1. CaPd3 in I4/mmm: r2SCAN meta-GGA heat of formation -0.5 eV per atom
2. Ba4SnSb (barium tin antimonide) in I4_1/amd, No. 141: r2SCAN meta-GGA average Bader volume of Ba 36.6 Å³, average Bader volume of Sn 75.2 Å³, average Bader volume of Sb 67.8 Å³
3. BiSbTeSe2 in R3m: r2SCAN+rVV10 elastic tensor component C11 84.7 GPa, elastic tensor component C12 22.8 GPa, elastic tensor component C13 19.4 GPa, elastic tensor component C33 35.9 GPa, elastic tensor component C44 18.4 GPa, elastic tensor component C14 -9.5 GPa
4. Zr3Zn4Ga2 intermetallic in C2/m, No. 12: r2SCAN meta-GGA color coordinate L* 75, a* coordinate in CIELAB color space 1, colour coordinate b* 7, CIELAB chroma C* 7